bare W(110) slab, surface W atom (bonded to 10 W, and to 2 C and Ru of the adsorbate; 0.1 Å above the adsorbate-free surface's top heavy atom) beside intact adsorbed RuCp2, areal coverage of 0.88 per square nanometer by r2SCAN+rVV10 (remark: partly dissociated, with a bond stretched by over 18%) => minimum W–W bond length 2.69 angstrom, upper end of the W–W bond-length range 3.22 angstrom, min. W-C bond length (C in adsorbate) 2.23 angstrom, d_max(W–C) to the adsorbate 2.27 angstrom, surface–adsorbate W–Ru bond length 2.88 angstrom